Computed values

SrCr₂O₄ in Pmmn / r2SCAN meta-GGA / largest atomic moment 2.38 μB / magnetisation 0.00 T / lead of parallel spins over the best other order -45 meV per magnetic atom
NiV₁₁O₁₈ in P1 / HSE06 hybrid DFT / largest atomic moment 1.68 μB / magnetisation 0.12 T / lead of parallel spins over the best other order -12 meV per magnetic atom